First-principles data

We ran r2SCAN+U on Mn₁₂O₇F₁₇ (space group No. 1) and found that its manganese 3d density of states at the Fermi energy per eV per manganese atom is 0.24, its oxygen 2p density of states at the Fermi energy per eV per oxygen atom is 0.21 and its fluorine 2p density of states at the Fermi energy per eV per fluorine atom is 0.037.
We ran r2SCAN+rVV10 on Ti₂CBr₂ (space group No. 166) and found that its average volume per atom is 17.2 Å^3/atom.
We ran r2SCAN+rVV10 on KTiPSe₅ (space group No. 12) and found that its K 3p electron count per atom (filled states) is 6.0, its centre of gravity of the occupied K 3p states with respect to the top of the valence band is -13.21 eV, its Ti 3d electron count per atom (filled states) is 2.6, its centre of gravity of the occupied Ti 3d states with respect to the top of the valence band is -2.08 eV, its P 3p electron count per atom (filled states) is 3.0 and its Se 4p electron count per atom (filled states) is 4.5.
When SrCrIn₅ (space group No. 123) is calculated with DFT-r2SCAN, the nearest-neighbour Cr–In distance is 2.86 Å, the shortest In–In distance is 3.05 Å and the nearest-neighbour Sr–In distance is 3.37 Å.
When CaMo₆Se₄S₄ (space group No. 1) is calculated with DFT-r2SCAN, the average Ca Bader charge is 1.57 e, the average Mo Bader charge is 0.93 e, the average Se Bader charge is -0.83 e and the average S Bader charge is -0.96 e.
We ran DFT-r2SCAN on La3AuSnS7 (space group P63) and found that its average electron effective mass is 1.30 m_0.
We ran DFT-HSE06 on Co₃Ir (space group No. 139) and found that its calculated energy gap is 0.00 eV.
We ran DFT-r2SCAN on RbNbO₃ (space group No. 99) and found that its average Rb Bader charge is 0.86 e, its average Nb Bader charge is 2.78 e and its average O Bader charge is -1.21 e.
When Cu3AsSeS3 (space group Cm) is calculated with DFT-HSE06, the calculated minimum vertical gap between the valence and conduction bands is 0.59 eV, the calculated band gap including spin-orbit coupling is 0.39 eV and the calculated min. direct gap (incl. SOC) is 0.58 eV.
When YRe₄B₄ (space group No. 137) is calculated with DFT-r2SCAN, the R(450 nm) is 51 %, the R(550 nm) is 56 %, the R(633 nm) is 57 % and the R(650 nm) is 56 %.
When Li₃RhH₆ (space group No. 62) is calculated with DFT-r2SCAN, the ρ is 2.55 g/cc.
When Y₃ScSn₂C (space group No. 71) is calculated with DFT-r2SCAN, the Vzz(C) is 0.90 ×10²¹ V/m² and the C-site field-gradient asymmetry parameter is 0.12.